calcite-type gallium borate (10-14), top layer O, then GaBO, from the bulk band edges by r2SCAN => E_vac − E_CBM 3.46 eV
Ni1 S8 V4 (31-2) (No. 12), top layer a half layer of S, then S, S and 2 V, from the bulk band edges by r2SCAN => E_vac − E_CBM 5.49 eV